Computed values

ωB97M-V//r2SCAN+rVV10 gives the reaction Mo(CO)6 → Mo(CO)5* + CO on aminated monoclinic HfO2(001), with 3.8 bridging NH2 and 3.8 bridging OH per nm² (1.06 nm² cell) (remark: r2SCAN+rVV10 missed its lab check on barriers; the slab has a lower form) an activation energy from the adsorbed state of 1.30 eV and an apparent activation energy relative to the separated reactants of 0.60 eV.
transition-state theory on rev-vdW-DF2//r2SCAN+rVV10 gives the reaction [C3H7Cl2Si]* + MoCl5 → Cl* + [C3H7Cl2Si]MoCl4* at a full inhibitor layer of trichloro(propyl)silane (bound by Si(nPr)Cl3 → SiC3H7Cl2* + Cl*; 1.7 per nm²) on pristine (100) surface of TiN (1.78 nm² cell, gas at 10 Pa) (remark: not checked against measurements; from a constrained structure, not a true saddle; in the adsorbed product the ligand only bridges to the surface; no saddle was found; the product can fall back, so it assumes a further step that takes 1 s; with estimated vibrations) a log10 of the net rate per site in s⁻¹ at 250 °C, ignoring competing reactions of -3.7, a log10 of the net rate per site in s⁻¹ at 400 °C, ignoring competing reactions of -2.9 and a log10 of the net rate per site in s⁻¹ at 550 °C, ignoring competing reactions of -2.4.